According to PET-OMat-S (machine-learned potential), GaAl₂BSb₄ (R3m) has an incompressibility of 54 GPa.
According to DFT (PBEsol), zinc selenide (P4₂/mnm) has a formation enthalpy of -0.62 eV atom⁻¹. In the lab, ZnSe (F-43m) shows a formation enthalpy of -163 kJ/mol.
At the DFT (r2SCAN) level, MgZnS₂ (R-3m) shows a formation enthalpy of -1.03 eV atom⁻¹.
At the DFT (r2SCAN) level, NbRuAs (F-43m) shows a direction-averaged hole mass m_h (harmonic mean) of 0.602 m₀.